First-principles data

| compound | space group | case | functional | result | experiment |
|---|---|---|---|---|---|
| PrTiO3 | R-3c | +2% biaxial strain in the (0001) plane | PBE | mean density of states in a window of roughly ±0.2 eV centred on E_F 1.339 states/eV per atom; spin polarisation of the electronic states near the Fermi level 74.69 %; highest spin magnetic moment among all atomic sites 2.149 μ_B; strain energy per atom 12.69 meV atom⁻¹; average in-plane stress (σ_xx + σ_yy)/2 (tensile > 0) 4.746 GPa | unstrained PrTiO3 (phase not stated): ordered moment 1.35 μB (for Pr, 7 K, neutron diffraction) |
| yttrium monoselenide (YSe) | Fm-3m | at the lattice parameters of YTe | LAK | mean density of states in a window of roughly ±0.2 eV centred on E_F 0.698 states/eV per atom; ⟨v_F⟩ 6.472 10⁵ m/s | - |
| ordered Si2.5Ge0.5C2 | I-4m2 | uniaxial strain ∥ [001]: +0.5% | SCAN | mean density of states in a window of roughly ±0.2 eV centred on E_F 0.142 states/eV per atom | - |
| ordered Ba0.5Sr0.5RuO3 | P4/mmm | at 3 gigapascals | PBEsol | mean density of states in a window of roughly ±0.2 eV centred on E_F 0.521 states/eV per atom; spin polarisation of the electronic states near the Fermi level 5.85 %; highest spin magnetic moment among all atomic sites 1.121 μ_B | - |